At the PBE+U level, BaCr2F10 (Fmm2) shows a mean atomic volume of 16.9 Å3/atom. At the MACE-MPA-0+D3(BJ) (machine-learned potential) level, Hf1 O8 Si3 (Immm, #71) shows a mean atomic volume of 9.0 Å3/atom. At the PBE+D3 level, ZnHgSeTe (Pmm2) (-1% biaxial strain in the (100) plane) shows a mean atomic volume of 28.2 Å3/atom. At the DFT (PBEsol) level, Pb2 S3 Sn1 (Immm, #71) (+4.5% biaxial strain in the (001) plane) shows a mean atomic volume of 26.4 Å3/atom.